* C2H4 adsorbed on hydroxylated anatase TiO2(001), with 4.7 terminal OH per nm², coverage 0.78 per nm², intact: r2SCAN+rVV10 (remark: not checked against measurements; the real surface's reconstruction is left out) adsorption energy (negative if bound) -0.39 eV
* acetic acid adsorbed on hydroxylated β-Ga2O3(010), with 5.8 terminal OH and 5.8 bridging OH per nm², coverage 0.73 per nm², intact: rev-vdW-DF2//r2SCAN+rVV10 (remark: not checked against measurements) adsorption energy (negative if bound) -1.25 eV
* CH₃CH₂CH₂CH₃ adsorbed on the NiSi (010) facet terminated by nickel and silicon (b axis shortest, c axis longest): RPBE//rev-vdW-DF2 (remark: the same calculation in rev-vdW-DF2 missed its lab check) adsorption energy (negative if bound) 0.26 eV, formation energy (against CH4(g) and H2(g)) 2.65 eV
* HCl adsorbed on Al/Ni-terminated NiAl(110) precovered with 8.5 O per nm², 0.94 nm² cell: RPBE//rev-vdW-DF2 (remark: the same calculation in rev-vdW-DF2 missed its lab check on clean surfaces) adsorption energy (negative if bound) 0.10 eV, change in adsorption energy from the clean surface (positive if weaker) 0.10 eV
* SiCl₄ adsorbed at the bare (110) facet of InP, coverage 0.68 per nm², intact: RPA+rSE@PBEsol//r2SCAN+rVV10 (remark: not checked against measurements; at best metastable, as a reacted form is lower in r2SCAN+rVV10) adsorption energy (negative if bound) -0.51 eV
* HF adsorbed on amorphous SiO₂ with 2.1 OSiMe3 and 2.1 OH per nm², coverage 0.69 per nm², intact: r2SCAN+rVV10 (remark: not checked against measurements; distant slab atoms move, so it may depend on the cell's size; one small patch, and a learned potential made the glass; the surface is metastable, as it has a lower form) adsorption energy (negative if bound) -0.58 eV
* MoCl₅ on a β-Si₃N₄(0001) substrate with OH and NH areal densities of 6.0 and 6.0 nm⁻², respectively, coverage 0.67 per nm², intact: ωB97M-V//r2SCAN+rVV10 (remark: not checked against measurements; the surface is metastable, as it has a lower form; a bond of the surface opens) adsorption energy (negative if bound) -1.57 eV
* atomic Cl adsorbed on bare Rh(111), coverage 1.01 per nm²: RPBE (remark: the same calculation in r2SCAN+rVV10 missed its lab check) adsorption energy (negative if bound) -3.04 eV, adsorption energy (against half a free Cl2 molecule) -1.74 eV